Computed values

* Ga DB backed by three As atoms near the In0.5Ga0.5As(110)/Al2O3 interface, 1.2 Å into the In0.5Ga0.5As from interface 1, the upper (110) face of In0.5Ga0.5As against Al2O3, total charge 0, reaction: Ga• + NH3 → Ga-NH2 + H: HISS (remark: one path at one site in one model; the dangling bond's spin starts on another atom; the released atom ends up bonded, not free; not checked against measurements) energy of the initial state relative to the neutral dangling bond alone and NH3 in the gas 0.04 eV, energy of the transition state relative to the neutral dangling bond alone and NH3 in the gas 1.31 eV, energy of the final state relative to the neutral dangling bond alone and NH3 in the gas -0.61 eV